MgLa2CoAg (space group P4/mmm, #123)
functional: MACE-MPA-0 (machine-learned potential)
mean atomic volume: 27.4 Å3/atom